VTi2O4 [#12]
functional: r²SCAN+U
calculated density: 4.47 g/cc
formation energy with respect to competing phases: 37 meV/atom

Y4Al2O9 [P21/c]
functional: diffusion Monte Carlo on cohesion (with LDA's fixed nodes)
cohesive energy E_coh from diffusion quantum Monte Carlo: 6.97 eV atom⁻¹

Fe5Li2Si5O16 [#1]
functional: r²SCAN+U
remark: the magnetic order is undecided
highest magnetic moment on any atom: 3.36 μB
magnetic polarization J: 0.13 T
E(lowest non-FM order) − E(FM): -15 meV per magnetic atom

InCu4Mg [#216]
functional: r2SCAN
K0: 114 GPa